Calculated properties

Al2Ga4P3As3 (space group P1), -1% uniaxial strain along [010] by r2SCAN+D3(BJ)-ATM -> calculated lowest direct bandgap 1.863 eV
tetragonal InLiO2, (001) in-plane biaxial strain of +3% by WC (remark: doubtful) -> harmonic mean of the directional hole effective masses 1.341 m_0
AlGaIn2Sb4 (space group No. 111) by B3LYP (remark: doubtful: the run may have ended in a false, metastable or unconverged electronic or spin state) -> calculated lowest direct bandgap 0.416 eV
Al2Cu3Ni3 (space group No. 25), constrained to the Ni3Cu3Sn2 lattice by r2SCAN -> average DOS within approximately ±0.2 eV of the Fermi level 0.546 states/eV per atom
Ti2CSi (space group R-3m), -0.75% biaxial strain in the (10-10) plane by PBEsol -> relative change in the (10-10) interplanar spacing 0.503 %
ZrVSe4 (space group Pc) by LDA -> volume per atom 20.8 Å^3/atom
K2AuNbO4 (space group P-6m2) by MACE-MPA-0 (machine-learned potential) -> volume per atom 17.7 Å^3/atom
Ni3IrSi4 (space group No. 6) by SevenNet-l3i5 (machine-learned potential) -> volume per atom 12.9 Å^3/atom